We ran HSE06 on tetragonal TiPtO4 in I4_1md and found that its calculated minimum direct band gap is 2.357 eV.

When tetragonal ordered BaIn2.5AlGa0.5 in P-4m2 is calculated with r2SCAN, the near-Fermi-level density of states (DOS, window half-width ≈ 0.4 eV) is 0.271 states/eV per atom and the mixing energy relative to Ba2In5Al3 and Ba2In5Ga3 in the P-4m2 structure is -4.078 meV/atom.